r²SCAN predicts that Pd5MgLaP2 (P4/mmm) has an energy of formation of -0.91 eV per atom.
r²SCAN+rVV10 gives C14H8Cl2N2O (P-1) an energy of formation of -0.02 eV per atom.
r²SCAN+U+rVV10 predicts that MnPbCl4 (I41/amd) has an energy of formation of -1.42 eV per atom.
r²SCAN predicts that Ru6V7B8 (P6/m) has an energy of formation of -0.66 eV per atom.